Computed values

Calculations on calcium cyanamide in C2/m with DFT (PBEsol) yield a Hill shear modulus of 19.26 GPa, a Young's modulus (Voigt–Reuss–Hill average) of 53.20 GPa, a Voigt-Reuss-Hill Poisson ratio ν_VRH of 0.381, a speed of sound (longitudinal, polycrystalline) of 6.569 km s⁻¹, a shear sound speed (polycrystalline) of 2.878 km s⁻¹ and a θ_D from elastic constants of 398.6 K.
Calculations on Ga3Al2N4As in Cm with SevenNet-l3i5 (machine-learned potential) yield a Hill shear modulus of 62.33 GPa, a Young's modulus (Voigt–Reuss–Hill average) of 160.4 GPa, a Voigt-Reuss-Hill Poisson ratio ν_VRH of 0.287, a H_V (empirical estimate) of 9.412 GPa, a speed of sound (longitudinal, polycrystalline) of 6.437 km s⁻¹ and a shear sound speed (polycrystalline) of 3.519 km s⁻¹.
Calculations on the Ni-Zn-Al compound Ni5ZnAl2 in Cmmm with SevenNet-l3i5 (machine-learned potential) yield a Hill shear modulus of 63.14 GPa, a Young's modulus (Voigt–Reuss–Hill average) of 169.7 GPa, a Voigt-Reuss-Hill Poisson ratio ν_VRH of 0.344, a speed of sound (longitudinal, polycrystalline) of 6.010 km s⁻¹, a shear sound speed (polycrystalline) of 2.931 km s⁻¹ and a θ_D from elastic constants of 432.3 K.
With PET-MAD-S 1.6 (machine-learned potential), we obtain for rubidium scandium telluride (RbScTe2) in P6_3/mmc a Hill shear modulus of 20.70 GPa, a Young's modulus (Voigt–Reuss–Hill average) of 51.19 GPa, a second-order elastic constant C11 of 58.21 GPa, a second-order elastic constant C12 of 17.20 GPa, a second-order elastic constant C13 of 19.48 GPa and a second-order elastic constant C33 of 63.12 GPa.
With GFN1-xTB (tight binding), we obtain for ordered Sn0.125Si0.875C in F-43m a Hill shear modulus of 126.7 GPa, a Young's modulus (Voigt–Reuss–Hill average) of 313.2 GPa, a second-order elastic constant C11 of 313.0 GPa, a second-order elastic constant C12 of 139.8 GPa and a second-order elastic constant C44 of 163.6 GPa.
Calculations on InGa4AsN3Sb in Cm with PET-OMAD-S (machine-learned potential) yield a Hill shear modulus of 45.77 GPa, a Young's modulus (Voigt–Reuss–Hill average) of 118.9 GPa, a Γ-point frequency of the computational cell's topmost phonon branch of 563.1 cm⁻¹, a mixing energy relative to InGa4As4Sb and InGa4N4Sb in the Cm structure of 96.80 meV atom⁻¹, a Voigt-Reuss-Hill Poisson ratio ν_VRH of 0.299 and a speed of sound (longitudinal, polycrystalline) of 5.039 km s⁻¹.
With PET-OMAD-S (machine-learned potential), we obtain for Ca2ZnGa3Al4 in P-4m2 a Hill shear modulus of 21.54 GPa, a Young's modulus (Voigt–Reuss–Hill average) of 57.54 GPa, a second-order elastic constant C11 of 79.70 GPa, a second-order elastic constant C12 of 48.61 GPa, a second-order elastic constant C13 of 38.02 GPa and a second-order elastic constant C33 of 120.7 GPa.
Calculations on the Mo-Rh-Al compound MoRh2Al3 in P4/mmm with PET-MAD-S 1.6 (machine-learned potential) yield a Hill shear modulus of 78.59 GPa, a Young's modulus (Voigt–Reuss–Hill average) of 205.4 GPa, a second-order elastic constant C11 of 287.5 GPa, a second-order elastic constant C12 of 108.8 GPa, a second-order elastic constant C13 of 149.6 GPa and a second-order elastic constant C33 of 209.3 GPa.